## InGaS2, freestanding sheet, -1.5% in-plane uniaxial strain perpendicular to the shortest lattice vector
PBE0@PBE results
calculated band gap: 3.68 eV

## polar orthorhombic zirconium oxide, ε_biax = -2% in the (001) plane
GGA-PBEsol results
calculated band gap: 3.81 eV
observed: unstrained ZrO2 (phase not stated): band gap 5.8 eV